Calculated properties

Crystal; Case; Method; Remark; Si 2p3/2 chemical shift referenced to the silicon atom bonded to 4 I in the free SiI4 molecule [eV]
hydroxylated monoclinic HfO2 (-111) facet with 2.3 terminal OH and 2.3 μ-OH groups per nm²; Si atom (bonded to 3 I, and to O of the surface) of intact adsorbed SiI4, surface coverage 0.76 nm⁻²; HSE06 ΔSCF on r2SCAN+rVV10 geometries; "not checked against measurements; partly dissociated, with a bond stretched by over 18%; at best metastable, as a reacted form is lower"; -0.94